We ran PBEsol on r2SCAN geometries on substitutional Mg on the Al sublattice at an anti-phase boundary on (110) in cubic nickel monoaluminide (Pm-3m) (fault vector 1/2[1-11], slid laterally off the ideal configuration) (remark: not checked against measurements) and found that its ΔE_seg (site adjacent to the fault plane, nearest position, negative = segregation favored) is 0.018 eV and its E_seg at the most stable site near the fault, negative for binding is 0.007 eV.
We ran CCSD(T)//ωB97X-D3(BJ) on the gas-phase dissociative ionization e⁻ + Te(SiMe3) → Te⁺ + SiMe3 + 2 e⁻ (remark: not checked against measurements) and found that its 0 K thermochemical threshold energy is 11.70 eV.
We ran r²SCAN on an O atom (of a hydroxyl; neighbours Zn at 1.99 Å (which has 4 O), In at 2.16 Å (6 O), Ga at 2.30 Å (5 O); H at 0.973 Å; 0.97 Å from the defect) at interstitial H (charge +1; as a hydroxyl; nearest metals Zn at 2.5 Å, In at 2.7 Å, Ga at 2.8 Å, Ga at 3.0 Å and In at 3.1 Å) in amorphous In-Ga-Zn oxide (In:Ga:Zn = 3:1:2) (remark: not checked against measurements; a learned potential made the glass; the structure isn't a minimum in HSE06; without the cell's charged background, about 0.2 eV higher per unit of positive charge; with the core hole its sign may differ) and found that its ΔE_B(O 1s, initial state) with respect to the pristine-film O average is 1.06 eV and its O 1s BE shift (initial state only, same atom, defective minus pristine) is 1.54 eV.
When one Ti atom on a perfect InSe monolayer without a substrate is calculated with r2SCAN+rVV10 (remark: not checked against measurements; the highest hop lies on one face, not in the crossing; assumes that the spin changes freely; a lower state that displaces an atom of the sheet isn't counted), the out-of-plane migration barrier through the layer, starting at the deepest site is 1.05 eV.
We ran DD-r2SCAN on a Ta-on-Si substitution (Ta_Si) in β-silicon nitride (most stable geometry for each charge state) (remark: the supercell may bias an open shell's anisotropy; not checked against measurements) and found that its slope of the defect formation energy versus biaxial strain in the (001) plane (tensile positive) for charge state 0 is -193 meV/%, its minimum ∂E_form/∂ε over orientations, uniaxial tension along [100] with lateral relaxation, charge state 0 is -118 meV/% and its strain sensitivity of the defect formation energy under [100] uniaxial tensile stress, signed maximum over orientations (q = 0) is 3 meV/%.
When Ruddlesden-Popper Sr2ZrO4 ((001) film at +2% biaxial strain, space group P42/ncm, the ideal Ruddlesden-Popper cell's axes a ≤ b) is calculated with GGA-PBEsol (remark: the same calculation in r2SCAN+rVV10 missed its lab check; r2SCAN+rVV10 missed a lab check of how strain shifts anatase's soft mode), the soft-mode frequency along the a axis is 161 cm⁻¹, the polar soft-mode frequency ω_SM along b is 161 cm⁻¹, the frequency of the soft mode polarized along c is 165 cm⁻¹, the fraction of the a-axis ionic permittivity due to the soft mode is 0.48, the soft-mode fraction of the ionic dielectric constant along b is 0.48 and the proportion of the ionic dielectric response along c arising from the soft phonon is 0.36.
We ran HSE06-D3(BJ)//r2SCAN+rVV10 on the reaction O-H* + Zr(NMe2)4 → O-Zr(NMe2)3* + HNMe2 (Zr(NMe2)4 = tetrakis(dimethylamido)zirconium) on amorphous Al2O3 with 7.2 OH per nm² (1.11 nm² cell) (remark: not checked against measurements; one patch of a glass that a learned potential made; the slab has a lower form) and found that its reaction energy to the adsorbed products, relative to the separated reactants is -2.89 eV, its reaction energy to the fully separated products, referenced to the separated reactants is -2.66 eV and its byproduct desorption energy, E_des is 0.23 eV.
When the gas-phase dissociation InMe2(OiPr) → InMe(OiPr) + CH3 is calculated with B2GP-PLYP-D3(BJ)//ωB97X-D3(BJ) (remark: not checked against measurements), the bond dissociation energy D_0 is 2.55 eV.
When gaseous Co(SiH3)(CO)2⁻ (doublet, anion of: dicarbonyl(silyl)cobalt) is calculated with ωB97X-D3(BJ), the d(Co–Si) is 2.350 Å, the cobalt–carbon distance (centre to ligand) is 1.777 Å, the θ(C–Co–C) is 138 deg and the C–Co–Si angle is 111 deg.
When the nitrogen-on-oxygen substitutional defect in amorphous indium-gallium-zinc oxide (In:Ga:Zn molar ratio of 2:1:2) (nearest neighbors of the original O atom: Zn (1.88 Å), Ga (2.07 Å), In (2.16 Å), In (2.34 Å)) is calculated with DD-PBE0 (remark: a learned potential made the glass; not checked against measurements, and a related check on crystals missed; a single hole may be bound too weakly; one site in one model), the transition level ε(0/+1) measured down from the CBM is 1.01 eV, the transition level ε(−1/0) measured down from the CBM is 1.13 eV, the transition level ε(0/+1) measured from the VBM is 2.08 eV and the transition level ε(−1/0) measured from the VBM is 1.96 eV.
We ran TASK on model 2 of the a-SiO₂/a-InGaZnO₄ interface with a nearby oxygen vacancy (2.3 angstroms inside the InGaZnO₄ (amorphous) from interface 1) (remark: one site in one model; shallow levels aren't counted; the defect moves or rebonds away from this site; a lower structure may be missing) and found that its lowest-formation-energy charge state across the whole amorphous InGaZnO₄ band gap is 2 e.
When the dissociation of adsorbed Sc(C₂H₅)Br₂ into adsorbed Sc(C₂H₄)Br₂ and H on the Al/Sc-terminated Al₃Sc(111) surface is calculated with rev-vdW-DF2 (remark: this method missed its lab check; the barrier may be too low, as DFT didn't follow the whole path), the forward barrier E_a,fwd, referenced to the adsorbed reactant is 0.78 eV.
When a substitutional Pd atom (Pd_Ge) in germanium (charge q = 0, n_def = 1×10²⁰ cm⁻³) is calculated with r2SCAN + T-matrix and Boltzmann transport (remark: this method missed its lab check; the change in the bonds probably reaches beyond the atoms calculated; rough, as its electronic state depends on the k-points; rough, as an atom is too loosely held to be harmonic; rough, as its distortion may be an artifact of one k-point), the mean defect scattering rate of 0.5 THz phonons is 16 ns⁻¹, the mean defect scattering rate of 1 THz phonons is 290 ns⁻¹, the mean defect scattering rate of 1.5 THz phonons is 34 ns⁻¹, the mean defect scattering rate of 2 THz phonons is 72 ns⁻¹, the mean defect scattering rate of 3 THz phonons is 81 ns⁻¹ and the mean defect scattering rate of 4 THz phonons is 19 ns⁻¹.
When the reaction Si-O + H2O → Si-OH + H-O of one molecule with one Si-O bond in a-Na₂Si₂O₅ (one scissile bond of 1.67 Å chosen for a low-energy product, 4 O around the attacked Si, 2 Si and 1 Na around the leaving O at 92° and 150° to the scissile bond) is calculated with r2SCAN on r2SCAN+rVV10 geometries (remark: barely checked against measurements; a learned potential made the glass; other bonds change too; probably about 0.2 eV too low, to judge by coupled cluster on molecules; the search is unsure in glasses with a metal), the transition state energy E_TS (referenced to the free gas and pristine glass) is 0.84 eV.
We ran r2SCAN+rVV10 on the etch step HCl(g) → Cl (on 1 Ta) + H (on 1 N) (HCl splitting its H-Cl bond, starting over Ta and N) on bare cubic TaN(100), distorted (surface unit cell of 1.54 nm²) (remark: not checked against measurements; no saddle was found; the ideal slab's distortion is peculiar to this cell) and found that its energy barrier from the start of the reaction path is 0.00 eV.
When V_O in a-In-Ga-Zn-O (In:Ga:Zn = 1:3:6) (sample #7, 154 atoms) is calculated with HSE06 (relaxed in HSE06) + transition-state theory with r2SCAN prefactors (remark: a learned potential made the glass; not checked against measurements), the log D (base 10, D in cm²/s) at 100 °C with E_F pinned at the CBM and trapping in the 0 charge state is -33.2, the log D (base 10, D in cm²/s) at 200 °C with E_F pinned at the CBM and trapping in the 0 charge state is -26.6, the log D (base 10, D in cm²/s) at 300 °C with E_F pinned at the CBM and trapping in the 0 charge state is -22.2 and the log D (base 10, D in cm²/s) at 400 °C with E_F pinned at the CBM and trapping in the 0 charge state is -19.2.
When gaseous GeMe2Br (name: bromodimethylgermanium) is calculated with r2SCAN-D4//ωB97X-D3(BJ) (remark: not checked against measurements), the IE_v is 7.91 eV, the IE_ad is 6.94 eV, the vertical electron affinity (VEA) is 1.16 eV, the EA (adiabatic) is 2.00 eV and the vertical detachment energy of the anion is 2.55 eV.
We ran r2SCAN+rVV10 on an individual ruthenium adatom on a two-monolayer pseudomorphic cobalt film on Cu(111) (remark: this method missed its lab check on metal adatoms; the added element's arrangement is assumed) and found that its adsorption energy relative to the free atom (negative = bound) is -5.029 eV.
We ran scalar-relativistic LDA on the isolated neutral Co–In diatomic system (lowest electronic state found, head-on collision, vs. center-of-mass energy) (remark: not checked against measurements) and found that its distance of closest approach r_0 at E = 1 eV is 1.807 Å, its distance of closest approach r_0 at E = 3 eV is 1.722 Å, its distance of closest approach r_0 at E = 10 eV is 1.554 Å, its distance of closest approach r_0 at E = 30 eV is 1.340 Å, its distance of closest approach r_0 at E = 100 eV is 1.087 Å and its distance of closest approach r_0 at E = 300 eV is 0.842 Å.
When surface decomposition of OSiO* to SiO* + O* on the Si termination of TaSi₂(10-12) is calculated with harmonic transition-state theory on r2SCAN+rVV10//rev-vdW-DF2 (remark: the same calculation in rev-vdW-DF2 missed its lab check on barriers), the base-10 logarithm of the forward reaction rate constant in s⁻¹ at 200 °C is 7.5, the base-10 logarithm of the forward reaction rate constant in s⁻¹ at 300 °C is 8.5 and the base-10 logarithm of the forward reaction rate constant in s⁻¹ at 400 °C is 9.1.
We ran transition-state theory on HSE06-D3(BJ)//r2SCAN+rVV10 (no better than guessing on published processes) on the initial uptake of SiHCl3 with no inhibitor on bare Si(100), with buckled dimers (p(2×2)) versus amorphous Si3N4 with 4.3 NH2 and 4.3 NH per nm² (10 Pa precursor partial pressure) (remark: r2SCAN+rVV10 missed its lab check on sticking probabilities; first steps on ideal surfaces, not a film's selectivity; one patch of a glass that a learned potential made; the slab has a lower form; this approach missed its lab check on selectivity) and found that its log10 uptake rate ratio (bare Si to Si₃N₄) at 400 °C is -0.3, its log10 uptake rate ratio (bare Si to Si₃N₄) at 500 °C is -0.2 and its log10 uptake rate ratio (bare Si to Si₃N₄) at 600 °C is -0.2.
When F_Te in free-standing monolayer 2H-WTe₂ is calculated with r2SCAN+rVV10 + SOC (remark: such values missed their lab check), the transition level ε(0/+1) measured from the VBM is 0.22 eV, the transition level ε(0/+1) measured down from the CBM is 0.63 eV, the ε(+1/0) vs. vacuum is -4.37 eV, the transition level ε(−1/0) measured from the VBM is 0.79 eV, the transition level ε(−1/0) measured down from the CBM is 0.07 eV and the ε(0/-1) vs. vacuum is -3.80 eV.
We ran r2SCAN-D4//PBE0-D3(BJ) on the gas-phase reaction TaOCl3 → TaOCl2 + Cl and found that its bond dissociation enthalpy (BDE) at 298 K is 477.0 kJ mol⁻¹.
When the reaction SiH3CH3(g) → SiH2CH3* + H* (dissociative adsorption) at two bonded surface atoms (bare Si and bare Si) on H-covered Si(110) surface, apart from the reacting sites (surface cell area 1.25 nm²) is calculated with HSE06-D3(BJ)//r2SCAN+rVV10 (remark: r2SCAN+rVV10 missed its lab check on barriers), the barrier height referenced to the adsorbed state is 0.37 eV, the transition-state energy relative to the separated reactants is -0.24 eV, the reverse reaction barrier is 2.26 eV and the overall reaction barrier, maximum energy rise from any state to a subsequent state is 0.37 eV.
We ran RPBE//rev-vdW-DF2 on the CH(SiCl₃)CHCHCHCH ring adsorbed on Ni/Si-terminated NiSi(111) (remark: the same calculation in rev-vdW-DF2 missed its lab check) and found that its E_ads (negative if bound) is -0.55 eV and its formation energy w.r.t. HCl(g) + SiH₄(g) + CH₄(g) + H₂(g) is 3.96 eV.
When the reaction O-H* + Hf(NMe2)4 → O-Hf(NMe2)3* + HNMe2 (Hf(NMe2)4 = tetrakis(dimethylamido)hafnium) on OH-terminated monoclinic HfO₂(-111) (2.3 terminal and 2.3 bridging OH nm⁻²) (1.31 nm² surface unit cell) is calculated with rev-vdW-DF2//r2SCAN+rVV10 (remark: r2SCAN+rVV10 missed its lab check on barriers), the surface reaction barrier starting from the adsorbed state is 0.30 eV and the transition-state energy relative to the separated reactants is -2.11 eV.
When a Zn atom (bonded to 4 O; 2.75 Å from the defect) at interstitial H (charge +1; as a hydroxyl; nearest metals Ga at 2.5 Å, Zn at 2.7 Å, Zn at 2.7 Å, In at 2.8 Å and Zn at 2.8 Å) in amorphous InGaZnO₄ generated with a cooling rate of 3 K/ps is calculated with LAK on r2SCAN geometries (remark: such values missed their lab check; a learned potential made the glass), the C_Q(⁶⁷Zn) is -18.8 MHz.
When (diethylamino)trimethylsilane adsorbed on methylated a-SiO₂ slab modeling SiOCH, bearing 2.8 Si-CH₃ groups and 1.4 OH groups per nm² (lateral cell area 1.45 nm², under 10 Pa of gas) is calculated with transition-state theory on optB88-vdW//r2SCAN+rVV10 (remark: not checked against measurements; one patch of a glass that a learned potential made; the slab may have a lower form), the log10 θ_mol,eq (fractional, non-reactive) at 250 °C is -5.4.
When an N atom (in C8H21N2Si; bonded to H, C and Si) of reacted SiH2(NHtBu)2 (split into C8H21N2Si (on Co and Si) and H (on Co and Si)) on adsorbate-free (111) surface of CoSi₂ with Si/Co/Si as its top three atomic layers (surface coverage 0.91 nm⁻²) is calculated with PBEsol ΔSCF on r2SCAN+rVV10 geometries (remark: not checked against measurements; other products may be lower), the core-level N 1s binding-energy shift (relative to N bonded to H, C and Si in gaseous SiH2(NHtBu)2, after adding the adsorbate-free surface's work function) is -0.51 eV.
When the reaction P2* → 2 P* on Al-terminated Al3Ta(110) is calculated with harmonic transition-state theory on optB88-vdW//rev-vdW-DF2 (remark: the same calculation in rev-vdW-DF2 missed its lab check on barriers; the barrier may be too low, as DFT didn't follow the whole path), the base-10 logarithm of the forward reaction rate constant in s⁻¹ at 200 °C is 0.5, the base-10 logarithm of the forward reaction rate constant in s⁻¹ at 300 °C is 2.7, the base-10 logarithm of the forward reaction rate constant in s⁻¹ at 400 °C is 4.3 and the log10 of the backward rate constant in site⁻¹ s⁻¹ at 300 °C and unit coverages is 4.2.
We ran LAK on r2SCAN geometries on ZnO (P63mc) with Si on 6.25% of the Zn sites (2.6×10²¹ cm⁻³) (periodic array of neutral dopants, at the undoped r2SCAN lattice, no spin-orbit coupling) (remark: the same calculation in HSE06 missed its lab check) and found that its absorption-edge blueshift of the pristine host in the rigid-band approximation (RBA) at equivalent electron doping is 2.721 eV, its optical mass for the same number of electrons added to the frozen bands of the undoped host is 0.697 m₀ and its unscreened intraband plasma energy ħω_p of the dopant-free host with the Fermi level rigidly shifted to the same electron density is 3.24 eV.
When randomly placed Si atoms on Ir sites in Ir (Fm-3m) (12.0 per 100 lattice sites) is calculated with r2SCAN on PBEsol geometries, the approximate percentage of the projected density of states at E_F on Ir atoms is 100 % and the approximate percentage of the projected density of states at E_F on Si atoms is 0.0 %.